{"formula": "Ge (germanium)", "case": "Al–Li defect pair (Al_Ge–Li_i), at the measured lattice, charge 0, C3v symmetry, local vibrational mode: the 4th highest of 4, shared by the defect's Al and Li", "xc": "r2SCAN meta-GGA", "angle between ⟨111⟩ and the displacement of the defect Li atom [degrees]": 2}